First-principles data

ScGaP2 (space group P3m1) (at 6 GPa) was studied in GGA-PBE, where its a-axis lattice constant equals 3.903 Å, its length of lattice vector c equals 6.640 Å, its density equals 3.349 g/cm³, its average nearest-neighbour interatomic distance equals 2.379 Å and its average nearest-neighbor distance at the 4-coordinate Sc site equals 2.488 Å. Cd<sub>2</sub>SnMgS<sub>4</sub> (space group Pmm2) was studied in GGA-PBE, where its heat of formation equals -0.68 eV/atom. Na (space group Im-3m) was studied in GGA-PBEsol, where its compression modulus equals 8 GPa. Experiment gives Na (Im-3m) a bulk modulus of 6.3 GPa (293 K). Within r²SCAN, Sn2GeAs4 (space group P21/m) is found to have a heat of formation of 0.17 eV/atom.